Simulation summary

| crystal | symmetry | case | functional | magnetic moment on the Cr atom [μB] |
|---|---|---|---|---|
| Ti<sub>2</sub>AlN | P6<sub>3</sub>/mmc | Cr interstitial defect (Cr<sub>i</sub>) | RPBE on r2SCAN geometries | 2.09 |
| NiAl | Pm-3m | Cr-for-Ni substitution (Cr<sub>Ni</sub>) | RPBE on r2SCAN geometries | 2.62 |